Computed values

Task: estimate the PBEsol result for P diffusion along the (21-31) twin boundary in hcp Ru (remark: the same calculation in r2SCAN missed its lab check; may depend on the cell's width).
Answer: activation energy for migration of the P–vacancy pair on Ru sites along [-12-1-3] 1.74 eV and migration barrier of the pair of substitutional P and a vacancy on Ru sites (in the plane, perpendicular to [-12-1-3]) 2.04 eV